Calculated properties

formula, symmetry, system, theory, remark, formation energy [eV]
TiAlN (titanium aluminum nitride), I-4m2, "neutral point defect V_{Al}, 30-atom supercell, referenced to the pure elements", DFT-LDA, doubtful: it includes the strain energy of another functional's geometry, 1.26
Ge8SSe6Te, P1, "neutral Ge vacancy (site 4 of 8), 32-atom cell, from the pure elements", optB88-vdW, doubtful: it includes the strain energy of another functional's geometry, 0.39
Ge8SSe3Te4, Pm, "neutral Ge vacancy (site 4 of 8), 32-atom cell, from the pure elements", HSE, doubtful: it includes the strain energy of another functional's geometry, 0.68
Pt4SSe7, P3m1, "neutral point defect V_{Se} (site 4 of 7), 36-atom supercell, referenced to the pure elements", BEEF-vdW, doubtful: it includes the strain energy of another functional's geometry, 1.25
Ti5In intermetallic, P-62m, "neutral point defect V_{Ti} (next to 2 In and 10 Ti), 36-atom supercell, In-rich conditions", r²SCAN, -, 1.90
MgBeSe2 (magnesium beryllium selenide), Cm, "neutral point defect V_{Se} (next to 2 Be), 48-atom supercell, referenced to the pure elements", GGA-PBEsol, -, 3.88
Fe7CoB4, Amm2, "neutral Co-on-B antisite, 36-atom cell, from the pure elements", PET-OMat-S (machine-learned potential), -, 2.13
Sr3GeSe4, Pmn2_1, "neutral point defect V_{Sr} (site 2 of 2), 32-atom supercell, referenced to the pure elements", GGA-PBEsol, -, 5.61
Ba2RuAlO6 (barium ruthenium aluminum oxide), R-3m, "neutral point defect Ru_{Al} (site 2 of 2), 40-atom supercell, referenced to the pure elements", GGA-PBEsol, not the ground state; doubtful, 4.43
Zr3Cr8Al, P3m1, "neutral Cr vacancy (site 2 of 4), 36-atom cell, from the pure elements", HSE, doubtful: it includes the strain energy of another functional's geometry, 0.74
CuNb2CS2, P3m1, "neutral point defect Cu_{S} (6-fold site), 24-atom supercell, referenced to the pure elements", DFT-LDA, -, 2.98
PdNb2Se6 (palladium niobium selenide), C2/m, "neutral point defect Pd_{Se} (site 1 of 3), 45-atom supercell, referenced to the pure elements", r²SCAN+D3(BJ), -, 2.13